Within rev-vdW-DF2, a bilayer of WSSe (Se-W-S from the bottom) on WSSe (S-W-Se from the bottom) midway between AbA BcB and AbA CaC stacking (vertical pressure P_z = 8 GPa, site labels in bottom-up order, uppercase anions) (remark: not checked against measurements; sensitive to the choice of valence shells) is found to have a generalised stacking-fault enthalpy measured from the AbA BcB registry of 60.59 meV per unit cell and an interlayer spacing d (between the facing atomic planes) of 2.816 Å.
MoSSe bilayer, AbA AbA stacked, layers S-Mo-Se (lower) and Se-Mo-S (upper) counted from the bottom (vertical pressure P_z = 1 GPa, site labels in bottom-up order, uppercase anions) was studied in rev-vdW-DF2 (remark: not checked against measurements; sensitive to the choice of valence shells), where its generalised stacking-fault enthalpy measured from the AbA BcB registry equals 100.29 meV per unit cell and its interlayer spacing d (between the facing atomic planes) equals 3.659 Å.